Compound	Functional	V-L bond length in the reactant (L = leaving ligand, bound through O) [Å]	Total Mayer-Wiberg bond order to the leaving ligand	Relaxed force constant of the bond that breaks [N/m]	net charge on the dissociating ligand in the undissociated reactant from Bader analysis [e]	non-ZPE-corrected dissociation energy to fragments in their unrelaxed geometries [kJ/mol]
gas-phase reaction V(NtBu)(OMe)3 → V(NtBu)(OMe)2 + OMe	PBE0-D3(BJ)	1.769	0.90	379	-0.54	386